Compound  Symmetry  System  Functional  Result  observed
CuBe4Te3SeI  P1  -  derived from a search for surface states (r2SCAN)  semilocal Eg(surface)/Eg(bulk) 82 %  -
Ho2PtGe6  Cmce  -  r²SCAN  modulus of elasticity in shear 66 GPa; elastic modulus (E) 162 GPa  -
scandium orthoborate  C2/c, no. 15  (010)-oriented surface  r²SCAN  surface energy σ 0.90 J/m2  -
Zr3O3N2  Cmcm, no. 63  -  r2SCANh  theoretical Eg (direct) 4.15 eV; theoretical energy gap including spin-orbit interaction 4.01 eV; mass density 5.09 g/cm³; energy relative to competing phases 7 meV atom⁻¹  -
Ni2RhSb2Te2  P-3m1, no. 164  -  r²SCAN  magnetization M 0.00 μB per atom  -
Zn4Sb2Te3  P2221  (010) surface  r2SCAN+rVV10  surface energy σ 0.49 J/m2  -
LiInSe2  Pna21  -  r2SCAN+rVV10  compression modulus 35 GPa  -
CaB2C4  Amm2, no. 38  -  the study of doping limits (r2SCAN, against HSE06's band edges)  p-type pinning level E_pin − E_VBM 0.25 eV; n-type doping limit (E_CBM − EF) -1.60 eV  -
In7Te10  R32, no. 155  Sb substitutional on Te  the study of a defect (r2SCAN+rVV10, along one configuration coordinate)  total Huang-Rhys (HR) factor of the defect centre 16.6; acceptor emission bandwidth at RT 0.26 eV  -
chalcopyrite copper indium disulfide  -  -  HSE06  theoretical Eg (direct) 1.22 eV  band gap = 1.5 eV (chalcopyrite)
Sc2Fe2I  P63/mmc, no. 194  -  r²SCAN  mass density 5.37 g/cm³; energy relative to competing phases 199 meV atom⁻¹; E_coh 4.05 eV per atom; DOS at the Fermi level 0.31 per eV per atom  -
chalcopyrite silver gallium diselenide  -  -  r²SCAN  r2SCAN electronic dielectric constant 7.76  electronic permittivity = 6.8 (chalcopyrite)
LiTi2CO2  P63/mmc, no. 194  -  r²SCAN  E_f -2.25 eV per atom  -
GeAs2O5  Pbcn, no. 60  -  r²SCAN  magnetization M 0.00 μB per atom  -
aluminum orthotantalate  C2/m, no. 12  -  HSE06  theoretical energy band gap 5.78 eV  -
Mo13As2  I4/mmm, no. 139  -  r²SCAN  compression modulus 170 GPa  -